Compound & Symmetry & System & Theory & Remark & Isotropic ¹⁷O hyperfine coupling a [MHz] & Axial ¹⁷O hyperfine coupling b (A∥ = a + 2b) [MHz] \\
\hline
rutile TiO2 & P42/mnm & Cr on Ti's site, charge -1, spin 3/2, about D2h symmetry, nucleus: O with 2 Ti at 1.91 Å and 1 Cr at 1.99 Å, 1.99 Å from the atom with the most spin, mean of 2 alike & r2SCAN on HSE06 geometries & in a test radical the isotropic part was over 25% off the all-electron value & 2.21 & 0.31 \\